Computed values

According to DD-PBE0 on HSE06 geometries, Au_Si in alpha-quartz SiO2 in P3221, #154 (charge +1, spin 1, about C1 symmetry, nucleus: O with 2 Si at 1.60 to 1.62 Å, 4.21 Å from the atom with the most spin) has an isotropic ¹⁷O hyperfine coupling a of -0.57 MHz, an axial ¹⁷O hyperfine coupling b (A∥ = a + 2b) of -3.19 MHz, a quadrupole coupling eQVzz/h of ¹⁷O of -4.95 MHz and a net spin on the atom (in its Voronoi cell) of 0.032 electrons. According to DD-PBE0 on HSE06 geometries, the (Sn_Hf–H_i) defect complex in monoclinic HfO2 (charge 0, spin 1/2, about C1 symmetry, nucleus: O with 1 H at 0.97 Å, 2 Hf at 2.14 to 2.24 Å and 1 Sn at 2.29 Å, 2.29 Å from the atom with the most spin) (remark: this charge is never the stable one) has an isotropic ¹⁷O hyperfine coupling a of -80.5 MHz, an axial ¹⁷O hyperfine coupling b (A∥ = a + 2b) of -8.74 MHz, a quadrupole coupling eQVzz/h of ¹⁷O of -6.38 MHz and a net spin on the atom (in its Voronoi cell) of 0.062 electrons.